Calculated properties

DFT (PBE) gives rock-salt LaTe (space group Fm-3m, no. 225) an elastic stiffness coefficient c44 of 6.75 GPa and a Poisson's ratio (Voigt–Reuss–Hill average) of 0.341.

MACE-MPA-0 (machine-learned potential) gives HgB2ZrO6 (space group R-3) an elastic stiffness coefficient c44 of 12.30 GPa, a Poisson's ratio (Voigt–Reuss–Hill average) of 0.387, a polycrystalline longitudinal elastic wave velocity vl of 5.072 km s⁻¹, a transverse sound velocity vt of the polycrystalline aggregate of 2.178 km s⁻¹ and a Debye temperature from elastic constants of 321.3 K.

MACE-MPA-0 (machine-learned potential) predicts that NbZr₂O₆ (niobium zirconium oxide) (space group P-3m1, no. 164) has an elastic stiffness coefficient c44 of 148.6 GPa, a Poisson's ratio (Voigt–Reuss–Hill average) of 0.344, a polycrystalline longitudinal elastic wave velocity vl of 7.688 km s⁻¹, a transverse sound velocity vt of the polycrystalline aggregate of 3.749 km s⁻¹ and a Debye temperature from elastic constants of 561.8 K.

PW91 predicts that Rh has an elastic stiffness coefficient c44 of 179.5 GPa, a Poisson's ratio (Voigt–Reuss–Hill average) of 0.256, a polycrystalline longitudinal elastic wave velocity vl of 6.129 km s⁻¹, a transverse sound velocity vt of the polycrystalline aggregate of 3.510 km s⁻¹ and a Debye temperature from elastic constants of 480.4 K. In the lab, it shows a C44 of 184 GPa (single crystal), a Poisson's ratio of 0.26 (fcc, 293 K), a longitudinal speed of sound of 6.194 km/s (298 K), a transverse speed of sound of 3465 m/s, or 3.465 km/s (polycrystal, 293 K) and a Debye temperature of 480 K (low-temperature value).